Computed values

compound & symmetry & method & result \\
\hline
HfNiCuAl & P-3m1 & r2SCAN & Hf 5d PDOS at EF (states/eV/Hf atom) 0.78; Ni 3d PDOS at EF (states/eV/Ni atom) 0.34; Cu 3d PDOS at EF (states/eV/Cu atom) 0.12; Al 3p PDOS at EF (states/eV/Al atom) 0.33 \\
Ca2LaZn2 & Cmcm & r2SCAN & Re(ε) at 633 nm -8.7; imaginary part of the dielectric constant at a wavelength of 633 nm 13 \\
Ca3RhC4 & C2/m & r2SCAN & 46 component of the elastic stiffness tensor in Voigt notation 6.9 GPa \\
NaNi2AtO6 & R3 & r²SCAN+U & mean Bader atomic volume of sodium 7.5 Å^3; mean Bader atomic volume of nickel 9.1 Å^3; mean Bader atomic volume of astatine 11.9 Å^3; mean Bader atomic volume of oxygen 13.1 Å^3 \\
La4MnOS6 & P63mc & r²SCAN shifted to the HSE06 gap & refractive index at 589 nm (E ⊥ c) 2.57; index of refraction for c-polarized light (589 nm) 2.61 \\
Ca3Pt2As4 & C2/m & r2SCAN & average imaginary part of the interband relative permittivity (800–2500 nm) 7.7 \\
MgNiAl & Pnma & r2SCAN & spectral extent of optical hyperbolicity 0.00 eV; average imaginary part of the interband relative permittivity (800–2500 nm) 41 \\
SbP2O6F & C2/c & r2SCAN & Vzz(F) 14.2 ×10²¹ V/m²; F quadrupolar asymmetry parameter ηQ 0.02 \\
SrAu & P21/m & r2SCAN & theoretical Eg^SOC 0.00 eV \\
Y6CoCu5 & Immm & r2SCAN & shortest Y–Cu bond length 2.94 angstrom; shortest Y–Co bond length 2.97 angstrom \\
SrSn5Cl12 & C2/m & r²SCAN+rVV10 & mean Bader atomic volume of strontium 18.9 Å^3; mean Bader atomic volume of tin 23.0 Å^3; mean Bader atomic volume of chlorine 32.5 Å^3 \\
Na4Y3NpSe8 & R-3m & r²SCAN+rVV10 & shortest Y–Se bond length 2.87 angstrom; shortest Np–Se bond length 2.92 angstrom; shortest Na–Se bond length 2.97 angstrom \\
TlFeBr3 & Pnma & r²SCAN+U+rVV10 & 44 component of the elastic stiffness tensor in Voigt notation 15.2 GPa; 55 component of the elastic stiffness tensor in Voigt notation 12.8 GPa; 66 component of the elastic stiffness tensor in Voigt notation 20.2 GPa \\
Ca6PN2Br3 & C2/m & r2SCAN & volume 22.5 Å^3/atom \\
Cu2GaTeS2 & Cc & r2SCAN & number of electrons in occupied 3d states per Cu atom 9.7; band center ε_3d − EF of occupied Cu states -2.19 eV; number of electrons in occupied 4s states per Ga atom 1.1; band center ε_4s − EF of occupied Ga states -7.60 eV; number of electrons in occupied 4p states per Ga atom 1.8; number of electrons in occupied 5s states per Te atom 1.7 \\
Sr2MgHfS5 & Cmc21 & r2SCAN & bulk elastic modulus 41 GPa \\